Calculated properties

* non-crystalline In-Ga oxide of metal composition In:Ga = 3:1, O atom (bonded to 4 In; to 3 In without the defect; 3.63 Å from the defect) at interstitial H (charge -1; as H on metal; nearest metals Ga at 1.6 Å, In at 2.4 Å, In at 3.1 Å, In at 3.3 Å and Ga at 3.6 Å): r2SCAN meta-GGA (remark: such values missed their lab check; a learned potential made the glass; usually not the lowest form at this charge; includes a lasting rearrangement of the glass) ¹⁷O NMR quadrupolar coupling parameter C_Q 2.79 MHz, electric-field-gradient (EFG) asymmetry η 0.56
* CO-precovered Mo(321) (7.2 CO per nm²) with adsorbed MoO₂Br₂, 1.11 nm² cell: RPBE//rev-vdW-DF2 (remark: the same calculation in rev-vdW-DF2 missed its lab check on clean surfaces; the layer rearranges into a higher form than its reference, and a lower one may exist; it may split as it lands; an adsorbed state may be short-lived) weakening of adsorption relative to the clean surface (positive if weaker) 1.96 eV
* HfZrO4 (Pc), F on O's site next to Ga on Hf's site, polar orthorhombic phase, Hf and Zr in alternate (001) planes, charge -1, spin 1/2, on the O site with 2 Hf and 1 Zr at a mean 2.11 Å, about C1 symmetry, nucleus: Hf with 7 O at 2.04 to 2.26 Å, 3.5 Å from the atom with the most spin: HSE06 hybrid DFT (remark: this charge is never the stable one) Voronoi spin population of the atom 0.006 electrons, N_d↑ − N_d↓ in the atom's PAW sphere 0.006 electrons
* gaseous ZrF3(NMe2), name: (dimethylamido)trifluorozirconium: binary-encounter-Bethe (BEB) theory on G0W0 levels//ωB97X-D3(BJ) (remark: not checked against measurements) 10 eV total electron ionisation (EI) cross-section 0.0740 Å², 12 eV total electron ionisation (EI) cross-section 0.336 Å², 15 eV total electron ionisation (EI) cross-section 1.04 Å², 20 eV total electron ionisation (EI) cross-section 4.02 Å², 30 eV total electron ionisation (EI) cross-section 8.83 Å², 50 eV total electron ionisation (EI) cross-section 13.5 Å²
* a-InGaZnO₄ surface at a coverage of 6.9 OH/nm², band of the bend of OH bonded to Al and In (the lower in wavenumber of 2 such; one mode per cell) at the reacting site after the step O-AlCl2* + H2O → O-AlCl(OH)* + HCl (earlier: AlCl3 monomer binds at O-H and loses Cl as HCl), 1.2 nm² cell: GGA-PBEsol (remark: not checked against measurements; one small patch, and a learned potential made the glass; the product may have lower forms) I_IR per cell (E ⊥ surface) 47 km/mol
* non-crystalline In-Ga oxide of metal composition In:Ga = 1:5, In atom (bonded to 6 O; 3.77 Å from the defect) at an O vacancy holding one H (charge -1; as H on metal; the missing O was bonded to 1 In and 2 Ga; nearest metals In at 1.8 Å, Ga at 2.0 Å, Ga at 2.2 Å, Ga at 3.3 Å and Ga at 3.5 Å): HSE06 on r2SCAN geometries (remark: such values missed their lab check, which had only other elements; a learned potential made the glass; metals trap two of the electrons, and in HSE06 such forms are almost never as stable as charge +1) ¹¹⁵In quadrupolar coupling constant C_Q -191 MHz
* cubic La2O3 (Ia-3), Pt on La's site, on the 24d site with 6 O neighbours at a mean 2.45 Å, with the pure elements as reservoirs: HSE06 hybrid DFT (remark: a hybrid suits this metal reservoir poorly; not checked against measurements) defect formation energy E^f for a mid-gap Fermi level 8.77 eV, most stable charge state with the Fermi level at midgap -1 e, ΔE_f(q = +3) with the Fermi energy at the VBM 5.70 eV, ΔE_f(q = +2) with the Fermi energy at the VBM 6.35 eV, ΔE_f(q = +1) with the Fermi energy at the VBM 7.65 eV, ΔE_f(q = 0) with the Fermi energy at the VBM 9.35 eV
* a free-standing (010) film of 6 cation layers cut from polar orthorhombic (Pca21) HfO2, polar axis c, with 2 × (O replaced by 2 F) on each face per 26 Å² cell: LDA on r2SCAN+rVV10 geometries (remark: not checked against measurements; the bare film is only metastable; it may have no barrier to the lower form; only metastable) total-energy change per oxygen atom of the bare film replaced by 2 F, with uptake of HF and release of H₂O (exothermic if negative) -2.655 eV
* quartz (silica) (P3₂21), Naᵢ–S_O, in its lowest form at each charge: HSE06 hybrid DFT (remark: not checked against measurements) relaxation volume ΔV_rel of the 0 charge state 39.6 Å^3
* zircon-type ZrSiO₄, point defect Pt_Si: r2SCAN meta-GGA (remark: the spin is unsure) Pt site-projected magnetic moment inside the PAW augmentation sphere, defect charge +1 0.45 μ_B, Pt site-projected magnetic moment inside the PAW augmentation sphere, defect charge -1 0.54 μ_B, Pt site-projected magnetic moment inside the PAW augmentation sphere, defect charge -3 0.56 μ_B
* β-PbF₂ (111) surface, reaction Pb* + 2 F* + 2 CH3OH(g) → Pb vacancy + Pb(OCH3)2(g) + 2 HF(g) at a top Pb atom (originally bonded to 7 F), 1.35 nm² cell: r2SCAN+rVV10 (remark: this method missed its lab check on which materials etch; may include a rearrangement of the surface; the vacancy's form may be peculiar to r2SCAN+rVV10) net reaction energy per atom removed 3.84 eV
* Si (silicon), Mnᵢ–Au_Si, charge 0, spin 2, about Cs symmetry, nucleus: Mn with 9 Si at 2.50 to 2.77 Å and 1 Au at 2.54 Å, part of the defect and with the most spin: r2SCAN on HSE06 geometries (remark: sensitive to the k-mesh) Voronoi spin population of the atom 3.791 electrons